First-principles data

ωB97X-D3(BJ) run on transition state of the gas-phase protolysis Ru(CH2CHCH2)2(cod) + HCl → Ru(CH2CHCH2)(cod)Cl + CH3CHCH2, singlet path, step 1 of 2; cod: 1,5-cyclooctadiene finished: magnitude of ν_imag = 976 cm⁻¹, Ru–H distance for the extra bond between the two reactants = 2.13 Å, Ru-H MBO (additional reactant–reactant bond) = 0.14, sum of Hirshfeld atomic charges Σq over the fragment from reactant 1 = 0.39 e
r²SCAN run on Ag at the Σ9 (221)[1-10] symmetric tilt boundary in face-centred cubic Rh, replacing Rh, 4.62 solute atoms per nm² finished: closest Ag-Ag approach = 2.69 Å, shortest Ag-Rh contact = 2.75 Å, Bader charge on the silver solute = 0.07 e, increase in normal expansion over the pure, solute-free grain boundary = 0.14 Å
PBE0-D3(BJ)/SMD//B3LYP-D4 run on aqueous Si–N bond cleavage in Si(OH)3-N(SiH3)2 (Si3N4 cluster model) by H2O with the assistance of H2SO4, reactants plus 3 explicit H2O, preformed etchant complex conc. 1 M, associative mechanism (remark: this method missed its lab check) finished: relative free energy of the product complex (PC) at 25 °C, with the sum of the isolated reactants set to zero = -11.1 kJ mol⁻¹
PBEsol on r2SCAN+rVV10 geometries run on W/o-HfO2/W stack in short circuit ((001)-oriented Pca2_1 film, (110)-oriented metal), 8 cation planes thick, bcc W strained to fit the film, abrupt single-domain model, polarization counted from cubic fluorite, with 1 O added for each outermost cation at its top interface, polarized away from the top interface (remark: the same calculation in HSE06 missed its lab check) finished: electron barrier height for polarization directed away from the interface = 1.80 eV, electron Schottky barrier height with polarization pointing toward the interface = 2.02 eV, hole SBH at the interface on the tail side of the polarization vector = 2.58 eV, depth of the valence-band maximum below the electrode Fermi level (P toward the interface) = 2.37 eV
r²SCAN run on alpha-Al2O3 (R-3c), Hf on Al's site next to a vacancy of O, charge +1 (remark: such values missed their lab check, which had only other elements) finished: Al 2p binding energy shift relative to defect-free bulk in the initial-state approximation (single atom 2.3 Å from the defect centre) = 0.42 eV, Al 2p binding energy shift relative to defect-free bulk in the initial-state approximation (single atom 2.4 Å from the defect centre) = 0.28 eV, Al 2p binding energy shift relative to defect-free bulk in the initial-state approximation (single atom 2.6 Å from the defect centre) = 0.34 eV
HSE06 run on an O vacancy with added H near the interface of monoclinic HfO2(001) on amorphous SiO2, 2.5 Å into the monoclinic HfO2 from interface 1 (remark: one site in one model; includes a wider rearrangement of the stack; not checked against measurements) finished: dissociation energy for release of a free H atom, defect charge q = -1 in both initial and final states = 3.07 eV, binding energy (positive if bound) relative to a free H atom (Fermi level at the CBM of monoclinic HfO2) = 2.89 eV
ωB97M-V/C-PCM//B3LYP-D4 run on cleavage of the Si–Cl bond in the Si(SiH3)3–Cl cluster model of halogen-etched silicon by OH⁻ in aqueous solution, 4 additional explicit water molecules, 1 M etchant, associative mechanism (remark: this method missed its lab check; no saddle was found, so a constrained structure stands in for it) finished: free energy of the Si–O bond-forming transition state TS1 relative to the isolated reactants at 25 °C = 31.4 kJ mol⁻¹
PBEsol run on carborundum (No. 186), hexagonal wurtzite, shear plane (0001), shear direction [2-1-10], cell otherwise free to deform (remark: the same calculation in r2SCAN missed its lab check) finished: ideal shear strength (first maximum of the true stress) = 30.6 GPa
rev-vdW-DF2//r2SCAN+rVV10 run on hydroxylated rutile SnO2 (110) surface with terminal and bridging OH densities of 4.7 and 4.7 nm⁻² respectively, reaction OH* + phenol → OPh* + H2O (surface group's replacement), 1.29 nm² simulation cell (remark: not checked against measurements; sensitive to the slab's thickness) finished: E_ads of the unreacted molecule (negative = bound) = -0.77 eV, reaction energy with both reactants and products at infinite separation = 0.10 eV, overall reaction energy at the best site found, separated reactants to separated products = -0.01 eV, pre-desorption reaction energy, from separated reactants to adsorbed products = -0.55 eV, product desorption energy = 0.65 eV
r2SCAN on HSE06 geometries run on C (Fd-3m), Ge on C's site next to Mg on C's site, charge +1, spin 1/2, about Cs symmetry, nucleus: C with 4 C at 1.48 to 1.57 Å, 1.48 Å from the atom with the most spin, mean of 2 alike finished: net spin within the atom's Voronoi cell = 0.007 electrons
DD-r2SCAN + one-dimensional multiphonon theory with HSE06 coupling run on zinc-blende GaAs (F-43m), Be on Ga's site next to a vacancy of As, net spin 1 μB at charge +1 and 0 μB at charge 0, in a metastable form at charge +1 and 0 (remark: one charge is never the lowest (negative U); one vibration describes it poorly; such values missed their lab check badly, and real capture can be far faster) finished: hole capture cross-section σ_p at 300 K via direct multiphonon emission, defect charge q = 0 before capture = 2.3e-17 cm²
r²SCAN run on tungsten monocarbide (No. 187), tungsten-site germanium (remark: not checked against measurements) finished: heat of solution of germanium (references: bulk Ge and bulk W) = 5.70 eV